| Formula | Symmetry | Case | Functional | Remark | Result |
|---|---|---|---|---|---|
| cobalt(II) chromite (CoCr2O4) | I4_1/amd | Cu_Co, site fraction 1/4 | r²SCAN | doubtful: two programs disagree under PBEsol | calculated gap between filled and empty levels 0.000 eV |
| B20 CoSi | P213 | Rh substituting for Si, 1 in 16 | r²SCAN | - | substitution energy 2.5 eV |
| Mo3Ru2Ni | P-6m2 | - | LDA | doubtful: it includes the strain energy of another functional's geometry | formation energy 0.1 eV per atom |
| α-molybdenum diboride | P6/mmm | - | r2SCAN+rVV10 | - | density of states within about 0.4 eV of the Fermi level 0.468 states/eV per atom |
| HgSbP | P3m1 | - | GGA-PBEsol | - | lattice constant a 3.826 Å; lattice constant c 5.429 Å; density 8.526 g/cm³; mean distance to the nearest neighbour 2.720 Å; shortest distance between two atoms 2.660 Å |
| Ga2AlB2As5 | R3m | neutral V_As (next to 3 Al and 1 Ga), 30-atom supercell, elemental reference states | MACE-MPA-0 (machine-learned potential) | - | formation energy 1.9 eV |
| Mg2Al2Se3Te2 | P-3m1 | neutral V_Se (4-fold site), cell size N_atoms = 36 | r2SCAN+D3(BJ) | doubtful: the result may have an error that comes from the set-up or the analysis | mean outward shift of the defect site's first shell of neighbours -0.748 Å |
| Ta2Ru5Rh | Amm2 | - | SOGGA | - | volume 14 Å³ per atom |
| (100) CsTiSeS2 surface | P-1 | film thickness 16.1 Å | GGA-PBEsol | - | calculated band gap 0.9 eV |
| Fr2HgF6 | Fm-3m | neutral V_F, 36-atom supercell, elemental reference states | r2SCAN+SOC | - | formation energy 0.6 eV |
| Ba2VS4 | I4/mmm | - | PBEsol+DMFT | - | largest lasting moment of a d shell in the paramagnet 0.811 μB; largest instantaneous moment of a d shell 1.902 μB |
| Ta2W3Mo2 | - | (10-11) thin film, about 11 Å thick, orientation given in the ordered crystal's axes, with aluminum in place of the outermost tantalum | LDA | - | work function 4.3 eV |